r2SCAN+rVV10 run on C5H6ClNO5 (P-1) finished: nearest neighbours (H–O) = 0.98 Å, nearest neighbours (H–N) = 1.02 Å, nearest neighbours (C–H) = 1.08 Å, nearest neighbours (C–O) = 1.34 Å, nearest neighbours (O–Cl) = 1.44 Å
r2SCAN+rVV10 run on AuGeTe3 (C2/m, No. 12) finished: nearest neighbours (Ge–Te) = 2.64 Å, nearest neighbours (Au–Te) = 2.70 Å
r2SCAN meta-GGA run on Zr2FeCo (Fm-3m, No. 225) finished: nearest neighbours (Zr–Co) = 2.77 Å, nearest neighbours (Zr–Fe) = 2.77 Å
r2SCAN meta-GGA run on CaY2HfN4 (P2/m, No. 10) finished: nearest neighbours (Hf–N) = 2.26 Å, nearest neighbours (Y–N) = 2.36 Å, nearest neighbours (Ca–N) = 2.41 Å
r2SCAN meta-GGA run on CaPbSiO5 (C2/c, No. 15) finished: nearest neighbours (Si–O) = 1.64 Å, nearest neighbours (Pb–O) = 2.04 Å, nearest neighbours (Ca–O) = 2.24 Å
r2SCAN meta-GGA run on Rb3CoRh2Se6 (C2/m, No. 12) finished: nearest neighbours (Co–Se) = 2.46 Å, nearest neighbours (Rh–Se) = 2.53 Å, nearest neighbours (Rb–Se) = 3.34 Å
r2SCAN meta-GGA run on FeRu4Ir3 (Pmn21, No. 31) finished: nearest neighbours (Ru–Ir) = 2.64 Å, nearest neighbours (Ru–Ru) = 2.64 Å, nearest neighbours (Fe–Ir) = 2.65 Å
r2SCAN+rVV10 run on Ca3Y4Se8 (C2/m, No. 12) finished: nearest neighbours (Y–Se) = 2.85 Å, nearest neighbours (Ca–Se) = 2.89 Å
r2SCAN meta-GGA run on Ti4C2SbSe (P-6m2) finished: nearest neighbours (Ti–C) = 2.16 Å, nearest neighbours (Ti–Se) = 2.62 Å, nearest neighbours (Ti–Sb) = 2.89 Å
r2SCAN meta-GGA run on ScZr4N (C2/c, No. 15) finished: nearest neighbours (Zr–N) = 2.24 Å, nearest neighbours (Sc–Zr) = 3.22 Å
r2SCAN+rVV10 run on C16H38N4O4 (P-1, No. 2) finished: nearest neighbours (H–O) = 0.98 Å, nearest neighbours (H–N) = 1.01 Å, nearest neighbours (C–H) = 1.09 Å, nearest neighbours (C–O) = 1.27 Å
r2SCAN meta-GGA run on La4Ga2N (I4/mmm, No. 139) finished: nearest neighbours (La–N) = 2.50 Å, nearest neighbours (La–Ga) = 3.08 Å
r2SCAN+rVV10 run on C13H18N4O3 (C2/c, No. 15) finished: nearest neighbours (H–O) = 0.97 Å, nearest neighbours (H–N) = 1.02 Å, nearest neighbours (C–H) = 1.08 Å, nearest neighbours (C–O) = 1.25 Å, nearest neighbours (C–N) = 1.34 Å, nearest neighbours (C–C) = 1.39 Å
r2SCAN+rVV10 run on HfP2O6F2 (P-3m1, No. 164) finished: nearest neighbours (P–O) = 1.51 Å, nearest neighbours (P–F) = 1.55 Å, nearest neighbours (Hf–O) = 2.05 Å
r2SCAN meta-GGA run on BaTcO4 (I41/a, No. 88) finished: nearest neighbours (Tc–O) = 1.77 Å, nearest neighbours (Ba–O) = 2.75 Å
r2SCAN meta-GGA run on LaCu4 (I-4m2, No. 119) finished: nearest neighbours (Cu–Cu) = 2.41 Å, nearest neighbours (La–Cu) = 2.93 Å
r2SCAN+rVV10 run on CuGa2AsTe2 (I-4m2) finished: nearest neighbours (Ga–As) = 2.48 Å, nearest neighbours (Cu–Te) = 2.53 Å
r2SCAN meta-GGA run on Ag2Mn2GeS6 (C2/m, No. 12) finished: nearest neighbours (Mn–S) = 2.37 Å, nearest neighbours (Ge–S) = 2.38 Å, nearest neighbours (Ag–S) = 2.46 Å
r2SCAN meta-GGA run on LuCd2SbO6 (R3, No. 146) finished: nearest neighbours (Sb–O) = 1.98 Å, nearest neighbours (Lu–O) = 2.17 Å, nearest neighbours (Cd–O) = 2.21 Å
r2SCAN meta-GGA run on Gd11Ni4In9 (Cmmm) finished: nearest neighbours (Gd–Ni) = 2.77 Å, nearest neighbours (Ni–In) = 2.93 Å, nearest neighbours (Gd–In) = 3.16 Å
r2SCAN meta-GGA run on Sc12Ni6Bi (Im-3, No. 204) finished: nearest neighbours (Ni–Ni) = 2.37 Å, nearest neighbours (Sc–Ni) = 2.41 Å, nearest neighbours (Sc–Bi) = 3.24 Å
r2SCAN+rVV10 run on K5AsS4F2 (Amm2) finished: nearest neighbours (As–S) = 2.17 Å, nearest neighbours (K–F) = 2.51 Å
r2SCAN meta-GGA run on Pd8SiTe2 (C2/m, No. 12) finished: nearest neighbours (Pd–Si) = 2.48 Å, nearest neighbours (Pd–Te) = 2.64 Å
r2SCAN+rVV10 run on NpHIBr (R3m, No. 160) finished: nearest neighbours (Np–H) = 2.33 Å, nearest neighbours (Np–Br) = 3.01 Å, nearest neighbours (H–I) = 3.16 Å